Crystal & Case & Method & Remark & Impurity segregation energy from substitutional solution in bulk molybdenum, energetically most favourable site (negative if bound) [eV] \\
\hline
bcc Mo Σ19 (116)[1-10] symmetric tilt grain boundary containing W & A = 0.61 nm² per solute & r²SCAN & this method missed its lab check & 0.00 \\